First-principles data

[LDA] MgTiRhIn (space group F-43m): electron band mass = 1.22 mₑ
[PBEsol] TiSi5C6 (space group P3m1): bulk modulus = 210 GPa
[N12] La8Se3S9 (space group Pm): E_f = -2.08 eV per atom
[MACE-MPA-0+D3(BJ) (machine-learned potential)] NbVO5 (space group Pmn2_1) (remark: doubtful: the cell and its end members may not have kept one structure): ΔH_mix relative to V2O5 (Pmmn) and Nb2O5 (Pmmn) = 12.69 meV atom⁻¹
[PBEsol] AgTlSe2 (space group R-3m), (11-20)-plane biaxial strain: +2.4%: DOS within ~0.2 eV of EF = 0.648 states/eV per atom, mean Fermi velocity ⟨vF⟩ = 5.332 10⁵ m/s, mean in-plane stress σ∥ (positive = tensile) = 1.761 GPa
[PET-OMat-S (machine-learned potential)] PbAg2Se2 (space group I4/mmm): lowest Γ-point phonon frequency excluding acoustic modes (imaginary reported as negative) = -50.27 cm⁻¹
[PBE0+SOC] PbTaNbO6 (space group Cm): computed E_gap = 4.51 eV
[optB88-vdW] MgZnCdSe2Te (space group P1) (remark: doubtful: it includes the strain energy of another functional's geometry): E_f = -0.78 eV per atom
[PBEsol] CsScSe2 (space group C2/c): static dielectric constant κ = 8.7
[PBEsol] Sc2N (space group I4_1/amd) (remark: without LO-TO splitting): maximum zone-center phonon frequency (no LO-TO splitting) = 481 cm⁻¹
[rev-vdW-DF2] Co2N (dicobalt nitride) (space group Pnnm) (remark: without LO-TO splitting): maximum zone-center phonon frequency (no LO-TO splitting) = 626 cm⁻¹
[r²SCAN] V2GaC MAX phase: ρ(300 K) = 22.0 μΩ cm